Computed values

Compound, Space group, System, Functional, Result
ScSnGeSbSe2S3, P3m1, -, rVV10, effective mass of electrons 0.62 m₀
Na3Li3Cl4I2, P2/m, "(110) surface, 6.9 Å film", PBEsol, nearest-neighbor distance averaged over all atoms 2.484 Å; height difference between the highest and lowest nuclei in the film 6.728 Å; minimum distance between any two atoms 2.295 Å
orthorhombic nickel monogermanide, Pnma, "(001) surface, 8.8 Å film", PBE, work function 4.5 eV
rhombohedral antimony tritelluride, R-3m, "two-dimensional crystal, 1 layer", r2SCAN, EA 4.1 eV
Be₅O₄S, R3m, "As at the S position (AsS), 1 in 4", PBEsol, substitution energy E_sub 2.7 eV
W₃Ge₂Si₄, C2/m, "(010) surface, 6.9 Å film", RPBE, work function 4.2 eV
NbSiC2, P63mc, -, r2SCAN, volume per atom 12 Å3/atom
La₄N₃HF₂, Pm, -, PBE, effective mass of electrons 1.09 m₀